| Compound | Symmetry | System | Theory | Remark | Result |
|---|---|---|---|---|---|
| gaseous Fe(tfac)3 | - | tfac: trifluoroacetylacetonato | ωB97M(2)//PBE0-D3(BJ) | a ground state's spin is unsure | energy of the doublet relative to the sextet -23.5 kJ/mol; energy of the quartet relative to the sextet 41.6 kJ/mol |
| monoclinic HfO2 | P21/c | Br on O's site, on the O site with 3 Hf neighbours at a mean 2.08 Å, net spin 1 μB at charge 0 and 0 μB at charge -1 | r2SCAN + one-dimensional multiphonon theory with HSE06 coupling | one charge would lose its carrier to a band; near or past the s-wave limit, so it only shows fast capture; such values missed their lab check badly, and real capture can be far faster | electron trapping cross-section at room temperature, direct multiphonon mechanism, trap charge 0 before capture 3.6e-16 cm² |
| gas-phase reaction SiBr2(CH3)2 → SiBr(CH3)2 + Br | - | - | r2SCAN-D4//PBE0-D3(BJ) | not checked against measurements | enthalpy change for the reaction at 298 K 392.6 kJ mol⁻¹ |
| amorphous InGaZnO4 with a low mass density of 4.75 g cm⁻³ | - | O atom (bonded to 1 Ga and 3 Zn; 3.54 Å from the defect) at interstitial H (charge -1; as a hydroxyl; nearest metals Zn at 2.5 Å, Zn at 2.5 Å, Zn at 3.2 Å, Ga at 3.6 Å and In at 3.6 Å) | LAK on r2SCAN geometries | such values missed their lab check; a learned potential made the glass; metals trap two of the electrons, and in HSE06 such forms are almost never as stable as charge +1; the sign means little, as η is near 1 | ¹⁷O QCC (C_Q) -2.42 MHz |